At the r2SCAN level, H_O in low-density a-InGaZnO₄ (4.75 g/cm³) (charge state +1, H bonded to Ga (1.59 Å) and In (2.33 Å), closest O 2.60 Å away from H) (remark: a learned potential made the glass; this method's wavenumbers just missed their lab check) shows a harmonic ν_max of H of 1794 cm⁻¹ and a QB(H) of -0.45 e. At the r2SCAN level, interstitial H in amorphous In-Ga-Zn-O with an In:Ga:Zn atomic ratio of 4:2:3 (charge state -1, H bonded to Zn (1.66 Å) and In (2.01 Å), closest O 2.61 Å away from H) (remark: a learned potential made the glass; this method's wavenumbers just missed their lab check) shows a harmonic ν_max of H of 1508 cm⁻¹ and a QB(H) of -0.46 e. At the r2SCAN level, H interstitial in amorphous In-Ga-O (In:Ga = 1:5) (charge -1, H coordinated to Ga at 1.61 Å, nearest-neighbour O of H at 2.50 Å) (remark: a learned potential made the glass; this method's wavenumbers just missed their lab check) shows a harmonic ν_max of H of 1736 cm⁻¹ and a QB(H) of -0.46 e.